Computed values

According to DFT-r2SCAN, Ta3RuPt2 in Pmma has a states at the Fermi level of 0.85 per eV per atom. At the r²SCAN+U level, Ba2UNbO6 in C2/m shows a states at the Fermi level of 0.27 per eV per atom. At the DFT-r2SCAN level, BaCoIrP2 in I-4m2 shows a states at the Fermi level of 0.56 per eV per atom. At the DFT-r2SCAN level, Zr4AuGa in P4/mcc shows a states at the Fermi level of 1.12 per eV per atom.